Calculations on RbMoO3Cl [Cm] with r2SCAN yield a mass density of 3.91 g/cm^3, a formation energy with respect to competing phases of 37 meV/atom and an atomisation energy per atom of 4.78 eV per atom. With r2SCAN+U, we obtain for LiMnBr3 [R-3] a me* of 3.82 m0. Calculations on Rb2PtI6 [Fm-3m] with r2SCAN+rVV10 with independent particles and r2SCAN+rVV10's gap, where absorption reaches 1 per μm (remark: by direct transitions alone, 0.72 eV above the indirect gap) yield a photon energy at which the absorption coefficient reaches 1 μm⁻¹ of 1.17 eV. Calculations on scandium oxybromide [Pmmn] with vdW-DF3-opt2 yield a magnetic moment of 0.00 μB/atom.